Simulation summary

| crystal | space group | theory | remark | mixing energy relative to In2Ga2P3As and In2Ga2P3Sb in the Pmm2 structure [meV per atom] |
|---|---|---|---|---|
| As1 Ga6 In6 P9 Sb2 | Pm, No. 6 | DFT-LDA | doubtful: it includes the strain energy of another functional's geometry | 2.295 |